Simulation summary

Compound & Symmetry & Case & Theory & Remark & Average volume per atom [Å³ per atom] \\
\hline
SnSeTe & P-3m1 & -3% (0001) biaxial strain & rVV10 & - & 29.6 \\
Y5C & R-3m & - & rVV10 & - & 27.9 \\
LiMgH3 & R3c & - & PET-MAD-S 1.6+D3(BJ) (machine-learned potential) & - & 9.1 \\
La2AuSi3 & P-6m2 & - & PET-OMat-S (machine-learned potential) & - & 22.6 \\
K2MgH3F & Immm & +2% biaxial strain in the (001) plane & DFT (PBEsol) & - & 15.8 \\
CaZrF6 & R-3 & - & DFT (LDA) & doubtful: the cells may differ in a second way, such as a distortion that only some of them made, so their differences needn't come from the stated change & 17.4 \\
LaYO2BrI & Imm2 & - & r²SCAN+D3(BJ)-ATM & - & 23.4 \\
Ca2MgN2 & C2/m & -1% (001) biaxial strain & DFT (PBEsol) & - & 16.7 \\
BeZn4S4Te & R3m & - & r²SCAN+D4 & - & 20.0 \\
Cu5Al & Cmmm & - & EAM (force field) & - & 12.7 \\
SnPb2SiO8 & Immm & - & DFT (LDA) & - & 11.8 \\
Ca2PtAuP2 & P-6m2 & - & SevenNet-0 (machine-learned potential) & - & 20.8 \\